Simulation summary

* freestanding (-101)-oriented monoclinic ZrO2 (P21/c) thin film with a thickness of 5 cation layers, no adsorbates: PBEsol on r2SCAN+rVV10 geometries (remark: not checked against measurements) surface formation energy (mean of both faces) 1.34 J/m², E_rel (reference: bulk monoclinic P21/c) 591.2 meV per cation, magnitude of the vacuum potential step across the slab 0.00 eV
* unsupported (001) nanosheet comprising 6 cationic layers of antipolar Pbca-HfO2, indexed using lattice constants 10.0 × 5.2 × 5.0 Å, uncoated, variable-cell relaxation in plane, as-cut area basis: r2SCAN+rVV10 (remark: not checked against measurements) surface formation energy (mean of both faces) 2.20 J/m², E_rel (reference: bulk monoclinic P21/c) 619.4 meV per cation, E(parent bulk) − E(monoclinic P21/c bulk) 24.0 meV per cation, magnitude of the vacuum potential step across the slab 0.00 eV
* a free-standing (001) film of 6 cation layers cut from monoclinic (P21/c) Hf0.5Zr0.5O2, Hf and Zr in alternate planes, with 2 NH3 taken up on each face per 27 Å² cell: r2SCAN on r2SCAN+rVV10 geometries (remark: not checked against measurements) surface formation energy (mean of both faces, relative to the crystal and free NH3 at 0 K) 0.42 J/m², formation energy relative to monoclinic P21/c bulk and gas-phase NH3 at 0 K 118.0 meV per cation, E(parent bulk) − E(monoclinic P21/c bulk) 0.3 meV per cation, integral adsorption energy per NH3, starting from the uncovered film (negative for exothermic uptake) -1.033 eV